DFT results

## VW$_{3}$(100) surface (space group Fm$\bar{3}$m, No. 225), terminated by half a plane of VW, with 2 W beneath
DFT (r2SCAN) results
scalar surface stress ½ Tr f (positive if tensile): 2.8 N/m

## wittichenite (BiCu$_{3}$S$_{3}$), (001) surface, Cu-terminated, with S beneath, from the bulk band edges
DFT (r2SCAN) results
conduction band minimum below the vacuum level: 4.21 eV

## AgSe2Tm (space group No. 19), substitutional iron on the thulium site
r²SCAN with HSE06 band edges results
remark: further charges may be stable
free-to-bound emission linewidth at 300 K (electron capture in charge state 0): 0.28 eV

## X1-yttrium monosilicate, native silicon interstitial (Si$_{\mathrm{i}}$)
r²SCAN with HSE06 band edges results
remark: further charges may be stable
number of singly occupied orbitals in the +4 charge state: 0.00
number of singly occupied orbitals in the +2 charge state: 0.00
number of singly occupied orbitals in the -2 charge state: 0.00
number of singly occupied orbitals in the -3 charge state: 1
number of singly occupied orbitals in the -4 charge state: 0.00

## ZnIn$_{2}$SnP$_{4}$(001) surface (space group I$\bar{4}$2m, No. 121), terminated by half a plane of ZnSn, with 2 P beneath, from the bulk band edges
DFT (r2SCAN) results
conduction band minimum below the vacuum level: 4.02 eV

## InAlSb$_{2}$ (space group P$\bar{4}$m2, No. 115), aluminum antisite on the indium site (Al$_{\mathrm{In}}$), under the most favorable growth conditions for the defect
r²SCAN+rVV10 with HSE06 band edges results
defect formation energy at the valence band maximum (q = 0): 0.01 eV

## Sc2O3 (space group Ia-3), Sn migration by the vacancy mechanism, bixbyite, on Sc's site, paired with a vacancy of Sc, charge -2
hybrid DFT (HSE06) results
ΔE$_{m}$ for 3D migration: 2.84 eV
highest TS energy among impurity hops: 2.84 eV

## BaAgSF (space group P4/nmm), O on F's site
hybrid DFT (HSE06) results
remark: further charges may be stable
acceptor ionization energy (−/0): 0.07 eV
trap depth E$_{c}$ − E$_{t}$ (−/0): 2.45 eV

## MgNiO3 (space group Pnma), (100) surface, ending in 2 O over Mg
r²SCAN+U results
work function Φ: 6.68 eV

## Sc$_{2}$Ni$_{3}$Si(10$\bar{1}$0) surface (space group P6$_{3}$/mmc, No. 194), Sc$_{2}$Ni-terminated, with 2 Ni beneath
DFT (r2SCAN) results
scalar surface stress ½ Tr f (positive if tensile): 2.7 N/m

## wurtzite gallium mononitride, fluorine–indium complex (F$_{\mathrm{N}}$–In$_{\mathrm{Ga}}$)
DFT (r2SCAN) results
trap level E$_{t}$ − E$_{v}$ (0/2+): 1.77 eV

## SrSnV$_{2}$O$_{8}$ (space group C2/c, No. 15), aluminum replacing tin (Al$_{\mathrm{Sn}}$)
r²SCAN with HSE06 band edges results
acceptor ionization energy (−/0): 1.30 eV
trap depth E$_{c}$ − E$_{t}$ (−/0): 3.56 eV

## monoclinic Sr$_{2}$ScSbO$_{6}$, tungsten replacing antimony (W$_{\mathrm{Sb}}$)
r²SCAN with HSE06 band edges results
remark: further charges may be stable
zero-phonon line energy E$_{ZPL}$ for capture of a hole by the defect with charge 0: 4.03 eV
structural relaxation energy after a defect of charge 0 captures a hole: 1.03 eV
average vibrational quantum for hole capture by a center of charge 0: 88 meV
lower bound on the HR factor for hole capture at charge 0: 11.7
classical barrier height E$_{b}$ for nonradiative h⁺ capture at q = 0: 2.19 eV
PL peak position for radiative hole capture by the 0 charge state: 3.00 eV

## Sr$_{4}$As$_{2}$O (space group I4/mmm, No. 139), native oxygen interstitial (O$_{\mathrm{i}}$), under the most favorable growth conditions for the defect
r²SCAN+rVV10 with HSE06 band edges results
remark: further charges may be stable
defect formation energy at the valence band maximum (q = 0): 1.80 eV
defect formation energy at the valence band maximum (q = -2): 3.32 eV

## CsB5O8 (space group P21/c), (011) surface, ending in B over O
DFT (r2SCAN) results
specific surface energy: 0.45 J m-2

## Rh$_{3}$Te$_{2}$(100) surface (space group Cmcm, No. 63), Rh$_{3}$Te$_{2}$-terminated, with Rh$_{3}$Te$_{2}$ beneath
DFT (r2SCAN) results
work function Φ: 4.73 eV

## Sn$_{3}$(PO$_{4}$)F$_{3}$(11$\bar{2}$0) surface (space group R3, No. 146), Sn-terminated, with F beneath, from the bulk band edges
hybrid DFT (HSE06) results
conduction band minimum below the vacuum level: 2.00 eV

## Cu$_{2}$SiSe$_{3}$ (space group Cc, No. 9), native selenium interstitial (Se$_{\mathrm{i}}$), under the most favorable growth conditions for the defect
r²SCAN with HSE06 band edges results
remark: further charges may be stable
defect formation energy E^f for a mid-gap Fermi level: 2.66 eV

## barium trimolybdate(001) surface (space group P2$_{1}$/c, No. 14), O-terminated, with O and Ba beneath, from the bulk band edges
DFT (r2SCAN) results
conduction band minimum below the vacuum level: 4.29 eV

## CeGeI6 (space group C2/m)
r²SCAN+rVV10 results
electron affinity E$_{EA}$ of the free-standing monolayer: 5.70 eV
monolayer thickness between outermost atomic centers: 4.15 Å
interlayer spacing in the crystal: 6.30 Å
shortest interatomic distance between layers: 4.23 Å

## barium divanadate (space group P$\bar{1}$, No. 2), neutral oxygen vacancy (Vac$_{\mathrm{O}}$), Wyckoff position 2i (0.09, 0.44, 0.7), O-rich limit
DFT (r2SCAN) results
E$_{f}$: 4.87 eV

## ZnIn$_{2}$SnAs$_{4}$ (space group I$\bar{4}$2m, No. 121), neutral tin vacancy (V$_{\mathrm{Sn}}$), μ_Sn at the Sn-rich limit
r²SCAN+rVV10 results
remark: ends as As on Sn's site beside a vacancy of As
E$_{f}$: 2.44 eV

## Pr5GeSi2 (space group I4/mcm), (101) surface, ending in Pr over Si
DFT (r2SCAN) results
work function Φ: 2.69 eV

## CuBSeS (space group Cc, No. 9)
DFT (r2SCAN) results
energy above the convex hull: 35 meV/atom
E$_{coh}$: 4.20 eV atom⁻¹
density: 4.99 g cm⁻³

## m-zirconium oxide, aluminum–calcium complex (Al$_{\mathrm{Zr}}$–Ca$_{\mathrm{Zr}}$)
DFT (r2SCAN) results
remark: the host may rearrange around Al_Zr–Ca_Zr(0); the host may rearrange around Al_Zr–Ca_Zr(-1)
acceptor ionization energy (−/0): 0.10 eV

## Al$_{0.508}$In$_{0.492}$P (space group F$\bar{4}$3m, No. 216), random mixed crystal
hybrid DFT (HSE06) results
computed band-gap energy: 2.30 eV

## K$_{2}$VO$_{2}$F$_{3}$(100) surface (space group Pnma, No. 62), terminated by half a plane of F, with KF beneath
DFT (r2SCAN) results
outward shift δz of outer F atoms with respect to mid-slab: -0.06 Å

## La3SbSe6 (space group Cmc21), (021) surface, ending in 2 Se over La and, on the other side, ending in Se over Sb
r²SCAN+rVV10 results
surface energy γ̄ (mean of top and bottom surfaces): 0.47 J m-2
azimuthally averaged mean surface stress (tensile > 0): 0.5 N/m

## 2H-gold(10$\bar{1}$1) surface, Au-terminated, with Au beneath
DFT (r2SCAN) results
specific surface energy: 0.98 J m-2
experiment: Au (Fm-3m): mean surface energy = 1.35 J/m²

## Ba$_{3}$Ti$_{2}$O$_{7}$ (space group Fmm2, No. 42), tantalum replacing titanium (Ta$_{\mathrm{Ti}}$), under the most favorable growth conditions for the defect
r²SCAN with HSE06 band edges results
remark: further charges may be stable
defect formation energy E^f for a mid-gap Fermi level: -1.43 eV

## HfSiO4 (space group I41/amd), Si on Hf's site next to Ti on Hf's site
hybrid DFT (HSE06) results
remark: the host may rearrange around Si_Hf–Ti_Hf(+2)
trap level E$_{t}$ − E$_{v}$ (+/2+): 0.45 eV
trap depth E$_{c}$ − E$_{t}$ (+/2+): 6.79 eV

## ErCoSi(101) surface (space group Pnma, No. 62), Er-terminated, with ErSi beneath
DFT (r2SCAN) results
scalar surface stress ½ Tr f (positive if tensile): 1.8 N/m